Simulation summary

Q: What does rev-vdW-DF2 give for RaSnCl5F (Cm) (remark: doubtful: it includes the strain energy of another functional's geometry)?
A: The heat of formation is -1.96 eV per atom.

Task: estimate the r2SCAN+SOC result for BaZn2Pb3S6 (C2/m).
Answer: heat of formation -0.83 eV per atom

Task: estimate the DFT-r2SCAN result for nickel copper arsenide (NiCuAs) (P4/nmm).
Answer: heat of formation -0.14 eV per atom

Task: estimate the DFT-r2SCAN result for ZnSiSb2 (Pna21).
Answer: heat of formation -0.01 eV per atom

Task: estimate the LAK result for Al3GaTe2SeS (Cm) (remark: doubtful: it includes the strain energy of another functional's geometry).
Answer: heat of formation -0.61 eV per atom

Task: estimate the optB88-vdW result for AuCuInGaSe4 (I-4).
Answer: heat of formation -0.36 eV per atom

Q: What does DFT-r2SCAN give for L12 Au3Ni?
A: The heat of formation is 0.11 eV per atom.

Q: What does DFT-r2SCAN give for Ga5P3As2 (Imm2)?
A: The heat of formation is -0.49 eV per atom.